Calculated properties

We ran MACE-MPA-0 (machine-learned potential) on tetragonal zirconium oxide(1 0 0) surface (film thickness 10.9 Å) and found that its surface energy is 0.81 J/m². In the lab, ZrO2 (tetragonal, P42/nmc) shows a mean surface energy of 0.9 J/m² (powder, nanostructure, surface enthalpy, nanocrystalline, area from XRD crystallite size, oxide melt solution calorimetry). When a neutral Ga-on-In antisite (site 1 of 4) in In4GaP3As2 (Cm) (30-atom cell, from the pure elements) is calculated with MACE-MPA-0 (machine-learned potential), the formation energy is -0.22 eV. When Mg5CdSeTe5 (Cm) is calculated with PBEsol, the mean electron effective mass is 0.17 electron masses. When GaSc2AlO6 (R3) is calculated with SevenNet-0 (machine-learned potential), the elastic Debye temperature is 642.3 K. When CoPd2Ni(1 1 0) surface (Pmm2) (film thickness 6.4 Å) is calculated with r2SCAN, the density of states within about 0.2 eV of the Fermi level is 0.885 states/eV per atom, the spin polarisation near the Fermi level is -75.52 % and the largest spin moment on one atom is 2.235 μB. When a neutral Si-site vacancy (VSi) in BaTlSiH (P3m1) (36-atom supercell) is calculated with PBEsol, the mean outward shift of the defect site's first shell of neighbours is -0.320 Å and the largest shift of a host atom is 0.321 Å. When Sc2GaN3(0 0 1) surface (I4/mmm) (film thickness 6.6 Å) is calculated with PBEsol, the electron affinity is 2.58 eV. When a two-dimensional crystal of SnF4 (stannic fluoride) (I4/mmm) (2L) is calculated with r²SCAN+D3(BJ), the mean distance to the nearest neighbour is 1.942 Å, the height between the outermost atoms is 7.618 Å and the mean spacing of the layers is 3.885 Å. We ran LDA on NiPt5GeSi5 (Pm) (remark: doubtful: it includes the strain energy of another functional's geometry) and found that its formation energy is -0.57 eV per atom. When a neutral Pt vacancy in PtGe2 (Pnnm) (24-atom cell, Pt-rich) is calculated with PBE (remark: doubtful: it includes the strain energy of another functional's geometry), the formation energy is 2.02 eV. We ran LDA on WTiO4(1 0 0) surface (I-4m2) (film thickness 3.9 Å) and found that its work function is 4.29 eV. We ran HSE06@PBE on Li2ZnCdP2 (P-4m2) and found that its calculated band gap is 1.71 eV.